| Crystal | Functional | Mean Bader charge (W) [e] | Mean Bader charge (Si) [e] |
|---|---|---|---|
| A15 W₃Si | r2SCAN meta-GGA | 0.16 | -0.47 |